DFT results

anisotropic Eliashberg theory in PBEsol predicts that hexagonal TaBeB (P$\bar{6}$m2, hexagonal) has a superconducting transition temperature from anisotropic Eliashberg theory of 0.0 K.
anisotropic Eliashberg theory in PBEsol predicts that Zr2PdH2 (I4/mmm) has a superconducting transition temperature from anisotropic Eliashberg theory of 2.5 K.